compound  space group  system  method  ionization potential (IP) [eV]
AgGaO2  Pna21  (110) surface, ending in O over Ga and O, from the bulk band edges  r2SCAN  6.81
monoclinic disodium cyanamide (Na$_{2}$CN$_{2}$)  No. 12  (001) facet, Na-terminated, with N beneath, from the bulk band edges  r2SCAN  3.41
OsSbS  P21/c  (001) surface, ending in Sb over S, from the bulk band edges  r2SCAN  4.92
CaMg2N2  P-3m1  (10-12) surface, ending in N over Mg, from the bulk band edges  HSE06  4.30
monoclinic GeNi$_{3}$S$_{4}$  No. 5  (100) facet, S-terminated, with S and 2 Ni beneath, from the bulk band edges  r2SCAN  5.59
stibnite antimony trisulfide  No. 62  (201) facet, terminated by half a layer of S, with S (out of SbS), Sb (out of SbS), Sb and S beneath, from the bulk band edges  HSE06  6.09
tetragonal ordered ZnTe$_{0.5}$Se$_{0.5}$  No. 115  (100) facet, ZnSe-terminated, with ZnTe beneath, from the bulk band edges  r2SCAN+rVV10  5.49
β-CuNa$_{2}$O$_{7}$P$_{2}$  -  (001) facet, terminated by half a layer of CuO$_{2}$, with O beneath, from the bulk band edges  r2SCAN  6.48
hexagonal rubidium tungsten chloride Rb$_{3}$W$_{2}$Cl$_{9}$  No. 194  (0001) facet, Rb-terminated, with 3 Cl beneath, from the bulk band edges  r2SCAN+U+rVV10  5.85
melilite-type Ba$_{2}$FeGe$_{2}$O$_{7}$  -  (100) facet, Ba-terminated, with O and GeO beneath, from the bulk band edges  r2SCAN+U  1.85
monoclinic C$_{7}$H$_{6}$AgF$_{3}$N$_{4}$O$_{3}$S  No. 4  (100) facet, CO-terminated, with F beneath, from the bulk band edges  r2SCAN+rVV10  5.41
trigonal calcium tin iridium oxide CaSnIrO$_{6}$  No. 163  (0001) facet, terminated by half a layer of Ca, with 3 O beneath, from the bulk band edges  HSE06  5.89
SrAgSeF  P4/nmm  (101) surface, ending in Sr over AgF, from the bulk band edges  HSE06  3.76
anorpiment (As2S3)  P-1  (001) surface, ending in S over As, S, As, S and S, from the bulk band edges  r2SCAN+rVV10  5.72
tetragonal ordered Mg$_{0.5}$Cd$_{0.25}$Zn$_{0.25}$Se  No. 121  (001) facet, terminated by half a layer of Mg, with 2 Se beneath, from the bulk band edges  HSE06  7.74
tetragonal ordered Hf$_{0.5}$Ti$_{0.5}$O$_{2}$  No. 88  (112) facet, O-terminated, with 2 O beneath, from the bulk band edges  r2SCAN  7.19
BaCu2Ge2O7  Pnma  (011) surface, ending in half a plane of O over half a plane of O and Ge, from the bulk band edges  HSE06  7.53
orthorhombic cadmium antimonide CdSb$_{2}$  No. 33  (010) facet, Cd-terminated, with Sb and Sb beneath, from the bulk band edges  HSE06  4.49
monoclinic B$_{4}$Ba$_{5}$F$_{2}$O$_{10}$  No. 15  (100) facet, terminated by half a layer of Ba, with O beneath, from the bulk band edges  r2SCAN  3.57
orthorhombic lithium calcium indium germanide LiCa$_{2}$InGe$_{2}$  No. 62  (101) facet, Li-terminated, with LiGe beneath, from the bulk band edges  HSE06  3.23
tetragonal thorium nitride iodide (ThNI)  No. 129  (001) facet, I-terminated, with Th beneath, from the bulk band edges  HSE06  6.51
Ag1 As2 Cu1 Sr2(101̄2) slab  P6̄m2  terminated by CuAs over 2 Sr, from the bulk band edges  r2SCAN  3.00
CuNiV4O12  C2  (100) surface, ending in 4 O over 2 V and O, from the bulk band edges  r2SCAN+U  8.33
monoclinic AsSb$_{3}$Te$_{6}$  No. 11  (001) facet, Te-terminated, with Sb, Te and Sb beneath, from the bulk band edges  HSE06  4.76